DFT results

[r2SCAN meta-GGA] CoB [Pnma], +4.5% shear strain between [001] and [010] (remark: without LO-TO splitting): highest zone-center phonon = 752 cm⁻¹
[DFT (PBEsol)] ordered Mg0.2Zn0.8Se0.2Te0.8 [#44], [001] axis strained uniaxially by +2.4% (remark: without LO-TO splitting): highest zone-center phonon = 300 cm⁻¹